DFT results

r²SCAN run on V₃P in I-4 finished: ΔHf = -0.72 eV atom⁻¹
r²SCAN run on LiTa6C6F2 in P-4m2 finished: ΔHf = -1.20 eV atom⁻¹
r²SCAN run on Mn₂Fe₃Si in P4mm finished: ΔHf = -0.12 eV atom⁻¹
r²SCAN run on Ti₂Ta₂AlC₃ in P6₃/mmc finished: ΔHf = -0.83 eV atom⁻¹
r²SCAN+rVV10 run on La₃S₄Br in Pnma finished: ΔHf = -2.47 eV atom⁻¹
r²SCAN run on TiV₈Zn₃Ga₂C₄ in P-6m2 finished: ΔHf = -0.46 eV atom⁻¹
r²SCAN run on Ir₅BeZn₂GaAl in P4mm finished: ΔHf = -0.53 eV atom⁻¹
r²SCAN run on MgV₃O₄ in C2/m finished: ΔHf = -2.40 eV atom⁻¹
r²SCAN run on In3GaN4 in Pmn21 finished: ΔHf = -0.22 eV atom⁻¹
r²SCAN run on CsCl-type MgPd in Pm-3m finished: ΔHf = -0.72 eV atom⁻¹
r²SCAN run on Ruddlesden-Popper SrLa₂Al₂O₇ in I4/mmm finished: ΔHf = -3.51 eV atom⁻¹
r²SCAN run on HoPtAl in Pnma finished: ΔHf = -1.27 eV atom⁻¹